Calculations on the (11-20) surface of CoCuSi4 (R-3m) (7.7 Å film) with GGA-PBEsol yield a work function of 4.6 eV. Calculations on CsYAg8 (C2/m, no. 12) with LDA (remark: doubtful) yield a density of states within about 0.2 eV of the Fermi level of 0.371 states/eV per atom.